r2SCAN meta-GGA gives MnIrZn2 (space group Fm-3m) a DOS at the Fermi level (SOC included) of 0.26 per eV per atom and a binding energy per atom relative to free atoms (SOC included) of 3.45 eV per atom.

r2SCAN meta-GGA gives PdAuSi (space group #216) a DOS at the Fermi level (SOC included) of 0.43 per eV per atom.